First-principles data

Within r2SCAN+U, CuCrF6 (P-31c) is found to have an atomic volume of 11 A^3/atom.